Ba₂CuSi₂O₇ (space group P4̄2₁m)
functional: DFT (r2SCAN)
magnitude of CQ(Cu): 88.8 MHz
highest Cu NQR frequency: 44.4 MHz
main component Vzz of the EFG tensor at Si: 3.32 ×10²¹ V/m²
electric field gradient asymmetry η at the silicon nucleus: 0.56

Na₃Zn₄F₁₂ (space group Im3̄)
functional: DFT (r2SCAN)
magnitude of CQ(Zn): 2.23 MHz
highest Zn NQR frequency: 0.668 MHz
main component Vzz of the EFG tensor at F: 12.0 ×10²¹ V/m²
electric field gradient asymmetry η at the fluorine nucleus: 0.15

Hf₂ZrGa₂ (space group P4/mbm)
functional: DFT (r2SCAN)
magnitude of CQ(Zr): 22.4 MHz
highest Zr NQR frequency: 6.72 MHz
main component Vzz of the EFG tensor at Ga: -3.38 ×10²¹ V/m²
electric field gradient asymmetry η at the gallium nucleus: 0.36
magnitude of CQ(Ga): 14.0 MHz
highest Ga NQR frequency: 7.14 MHz

Sr₂Rh₃Ir₂B₄ (space group Fmmm)
functional: DFT (r2SCAN)
magnitude of CQ(B): 0.876 MHz
highest B NQR frequency: 0.459 MHz